DFT results

Formula & System & Method & Remark & Transition level above valence band of amorphous La2O3 (0/-1) [eV] \\
\hline
defect complex V_O + 2 F near the heterointerface of an amorphous La$_{2}$O$_{3}$ film on amorphous SiO$_{2}$ & 0.5 angstroms inside the La$_{2}$O$_{3}$ (amorphous) from interface 1 & TASK & one site in one model; a metastable level in HSE06; the glass itself may hold the carrier; the same calculation in HSE06 missed its lab check & 4.56 \\